Computed values

The (110) surface of zinc-blende CdTe [F-43m] (13.6 Å film) was studied in DFT-LDA, where its EA equals 4.2 eV. When CdTe (F-43m) is measured, the electron affinity is 4.5 eV (300 K).

Within DFT (PBE), the (0001) face of ilmenite lithium niobate (film 18.9 angstroms in thickness) is found to have an EA of 2.9 eV. Experiment gives LiNbO3 (R3c) an electron affinity of 1.5 eV.

Within HSE06@PBE, the (11-20) surface of HCdOCl [P63mc] (5.5 Å film) is found to have an EA of 4.1 eV.

A sheet of Cu2WS2Se2 [Fmm2] (1 layer) was studied in rSCAN (remark: doubtful), where its EA equals 4.0 eV.

Within DFT (PBE), an atomically thin sheet of In$_6$TeS$_5$ (remark: doubtful) is found to have an EA of 4.4 eV.

The (110) face of half-Heusler ZrCoSb (film 8.6 angstroms in thickness) was studied in DFT (PBE), where its EA equals 3.9 eV.

Within r2SCAN meta-GGA, a sheet of MoSSe [P63mc] (2 layers) (remark: doubtful) is found to have an EA of 5.1 eV.

Within DFT (PBE), the (100) surface of beta-Li2SO4 [P21/c] (8.1 Å film) is found to have an EA of 1.5 eV.

Within DFT (PBE), the (10$\bar{1}$0) face of hexagonal indium nitride (film 9.3 angstroms in thickness) is found to have an EA of 4.8 eV. In experiments on InN (P63mc), the electron affinity is 5.8 eV (approximate).

The (11$\bar{2}$0) face of CuPt-type InAlP$_2$ (film 8.1 angstroms in thickness) was studied in rVV10, where its EA equals 4.1 eV.

Within rSCAN, the (001) face of NaCl-type lithium hydride (film 10.1 angstroms in thickness) is found to have an EA of 1.6 eV.

Within DFT (PBE), the (11$\bar{2}$0) face of MgZnO$_2$ [R$\bar{3}$m] (film 6.1 angstroms in thickness) is found to have an EA of 3.9 eV.

Within optB88-vdW, the (010) face of Ta$_2$O$_5$ (tantalum pentoxide) [Cmmm] (film 6.6 angstroms in thickness) is found to have an EA of 4.0 eV. In the lab, Ta2O5 (phase not stated) shows an electron affinity of 3.3 eV.

Within r2SCAN meta-GGA, the (11$\bar{2}$0) face of WSiC$_2$ [R3m] (film 6.2 angstroms in thickness) is found to have an EA of 4.6 eV.

An atomically thin sheet of MnP$_2$SnS$_6$ was studied in DFT-LDA, where its EA equals 4.7 eV.

The (001) face of stishovite (silica) [P4$_2$/mnm] (film 16.2 angstroms in thickness) was studied in PBE+D3(BJ), where its EA equals 4.3 eV. In the lab, SiO2 (amorphous) shows an electron affinity of 0.9 eV (300 K, approximate).

The (11$\bar{2}$0) face of In$_2$AsSb [P3m1] (film 8.9 angstroms in thickness) was studied in DFT-LDA, where its EA equals 4.1 eV.

Within r2SCAN meta-GGA, the (11-20) surface of InGaPAs [R3m] (8.1 Å film) is found to have an EA of 3.9 eV.

Within PBEsol+D3(BJ), the (11$\bar{2}$0) face of LiCuCl$_2$ [P3m1] (film 7.8 angstroms in thickness) is found to have an EA of 2.6 eV.

The (010) face of PbSO$_3$ (lead sulfite) [P2$_1$/m] (film 5.4 angstroms in thickness) was studied in r2SCAN meta-GGA, where its EA equals 2.6 eV.

Within r2SCAN meta-GGA, the (010) face of ZrTiO$_4$ (zirconium titanate) [P2$_1$/m] (film 5.8 angstroms in thickness) is found to have an EA of 3.3 eV.

Within r2SCAN meta-GGA, the (11$\bar{2}$0) face of K$_2$PtC$_2$ [P$\bar{3}$m1] (film 7.6 angstroms in thickness) is found to have an EA of 2.1 eV.

The (110) surface of LiF [Fm-3m] (4.3 Å film) was studied in DFT (PBE), where its EA equals 1.2 eV. Measurements on LiF (Fm-3m) find an electron affinity of 1 eV (nanostructure, 15 nm nanocrystalline film on Si(001), not epitaxial, (e).

Within HSE06 hybrid DFT, the (100) face of Li$_3$Cl$_2$I [I4/mmm] (film 3.9 angstroms in thickness) is found to have an EA of 1.7 eV.

Within rev-vdW-DF2, the (11-20) surface of KYF4 [R-3m] (5.9 Å film) is found to have an EA of 2.0 eV.

Within DFT-LDA, the (100) face of rutile germanium dioxide [P4$_2$/mnm] (film 4.5 angstroms in thickness) is found to have an EA of 6.3 eV.

The (11-20) surface of ZnSiN2 [P3m1] (4.6 Å film) was studied in HSE06@PBE, where its EA equals 4.1 eV.

Within HSE06 hybrid DFT, the (100) face of PbGeSSe [Pmn2$_1$] (film 10.2 angstroms in thickness) is found to have an EA of 3.7 eV.

The (11$\bar{2}$0) face of GaAlSb$_2$ [R3m] (film 4.4 angstroms in thickness) was studied in DFT-LDA, where its EA equals 3.9 eV.

Within DFT-LDA, the (110) face of zinc-blende silicon carbide (9.3-Å-thick slab passivated with hydrogen) is found to have an EA of 3.3 eV.

Within PBE+U, the (100) face of rutile titanium dioxide (film 4.6 angstroms in thickness) is found to have an EA of 4.3 eV. In experiments on TiO2 (rutile, P42/mnm), the electron affinity is 3.9 eV (approximate).

The (100) face of In$_2$GaSb$_3$ [Imm2] (film 6.8 angstroms in thickness) was studied in AM05, where its EA equals 4.2 eV.